First-principles data

With r2SCAN meta-GGA, we obtain for ZnTi4N2 [Cmcm] an elongation of the Wulff polyhedron of 1.08, a particle flatness (Wulff model) of 1.07, a surface area fraction of the dominant form on the equilibrium crystal shape of 48 %, a mean surface energy of the equilibrium morphology of 2.12 J/m², a formation energy of a 5-nanometer particle of -1.068 eV/atom and a sphericity of the Wulff shape of 0.91.

With r2SCAN meta-GGA, we obtain for Co2ThB2 [I4/mmm] a magnetization M of 0.0 μ_B/atom.

With the study of a defect (r2SCAN, along one configuration coordinate), we obtain for the point defect Bi_Nb in ordered LiTa0.125Nb0.875O3 [R3] a full width at half height of the defect luminescence band at room temperature of 0.60 eV and a Huang–Rhys parameter S of the defect center of 9.5.

With r2SCAN meta-GGA, we obtain for Be2MgTe3 [Cc] a minimum site-exchange energy of two unlike atoms of 0.04 eV.

Calculations on Nb3Ta2B6 [Cmmm] with r2SCAN meta-GGA yield a heat of formation of -0.9 eV/atom.

With HSEsol, we obtain for ScBi3O6 [R-3] an average volume per atom of 16 Å3/atom.

With r2SCAN meta-GGA, we obtain for Cu2Sr4O7 [C2/m] an average volume per atom of 14 Å3/atom.

With r2SCAN meta-GGA, we obtain for the GaTiSi(010) surface [Cmcm] a F adsorption energy (r2SCAN) of -2.02 eV.

With r2SCAN meta-GGA, we obtain for MgAg26F27 [Fm-3m] an average volume per atom of 15 Å3/atom.

With r2SCAN meta-GGA, we obtain for ordered Rb1.5K0.5TeO3 [P-3m1] a magnetization M of 0.0 μ_B/atom.

With r2SCAN (on a learned potential's structures, which DFT didn't relax again where its forces were small, with any size correction from that potential's own relaxations), we obtain for calcium zirconate [R3c] an interstitial Cu migration barrier along the lowest-energy path of 0.933 eV.

Calculations on the (112) surface of TiW2Re [Immm] with r2SCAN meta-GGA yield a specific surface energy of 3.2 J/m².

Calculations on Zr3AsTe3 [P21/m] with r2SCAN+rVV10 yield a density of 6.69 g cm⁻³, a decomposition energy (negative if stable) of 16 meV/atom, a cohesive energy (E_coh) of 5.22 eV/atom and a total DOS at the Fermi energy of 0.46 per eV per atom.

With r2SCAN meta-GGA, we obtain for the Ni4Co3Hf2(010) surface [C2/m] a specific surface energy of 2.6 J/m².

Calculations on the La2O(0001) surface [R-3m] with r2SCAN meta-GGA yield a specific surface energy of 0.6 J/m².

Calculations on NaU3O8 [P-62m] with r2SCAN meta-GGA yield a bulk modulus B of 171 GPa.

Calculations on Mn2VO5 [Pnma] with r2SCAN+U yield a bulk modulus B of 114 GPa.

With r2SCAN+D4, we obtain for the (01-12) surface of ZrWMoO8 [P3m1] a specific surface energy of 0.5 J/m².

With r2SCAN meta-GGA, we obtain for the (101) surface of layered perovskite Sr2MoO4 [I4/mmm] a specific surface energy of 1.2 J/m².

With r2SCAN meta-GGA, we obtain for Al2Fe3Ge [P63/mmc] a highest magnetic moment on any atom of 2.31 μB, a μ0M of 0.00 T, a spin polarization ratio at the Fermi energy (absolute value) of 0.00 % and an energy advantage of parallel spin alignment over the best alternative arrangement of -54 meV per magnetic atom.

Calculations on PdNbB [Cmcm] with r2SCAN meta-GGA yield a heat of formation of -0.7 eV/atom.

Calculations on Ta2BiO6F [Imma] with r2SCAN+rVV10 yield a density of 8.02 g cm⁻³, a decomposition energy (negative if stable) of 85 meV/atom and a cohesive energy (E_coh) of 6.41 eV/atom.

With r2SCAN meta-GGA, we obtain for α-hafnium oxide phosphate a shear modulus G of 55 GPa and a Young modulus of 138 GPa.

With a hydrogen-like model (on r2SCAN's band mass), we obtain for the point defect Ga_Si in CdAg2SiSe2S2 [C2] (remark: a hydrogen-like estimate) an acceptor level position above Ev of 0.15 eV and a deepest defect level measured from the nearest band edge of 0.15 eV.